DFT results

* Al2N3H3 [Cmc2_1, #36]: HSE06 calculated lowest direct bandgap 4.92 eV
* Mo4Zr3Ge2Si2 [Immm, #71]: r2SCAN ΔE_f -0.56 eV/atom
* AlCoFe3Si3 (01-12) [R3, #146]: r2SCAN surface energy γ 2.19 J/m2
* GaNiSb [F-43m, #216]: r2SCAN ρ_calc 7.85 g/cm3, energy relative to the most stable decomposition products 80 meV/atom, atomization energy per atom 3.57 eV/atom, DOS at E_F 0.34 per eV per atom
* WLiNaO4 [P4_122, #91]: r2SCAN magnetic moment 0.00 Bohr magnetons per atom
* CuTaSe2 [P63mc]: HSE06 calculated lowest direct bandgap 1.51 eV, calculated energy gap including spin-orbit interaction 0.24 eV
* Cu2AgO4 (100) [C2/m, #12]: r2SCAN E_vac − E_F 6.07 eV
* Co2MnSi2 [P-3m1, #164]: r2SCAN site magnetic moment (max.) 3.14 μB, saturation magnetization 0.00 T, modulus of the electron spin polarization P(E_F) 0.00 %, magnetic energy difference ΔE = E_other − E_FM (lowest-energy other order) -31 meV per magnetic atom
* Sr4AsTe2Br [I4/mmm]: HSE06 calculated band gap 1.93 eV
* MgP2 [Pna2_1, #33]: r2SCAN incompressibility 59 GPa
* Zr4Se3S5 [R3m, #160]: r2SCAN+rVV10 calculated band gap 0.44 eV
* Ir23Nd4La6 [C2/m, #12]: r2SCAN volume 18.8 Å3/atom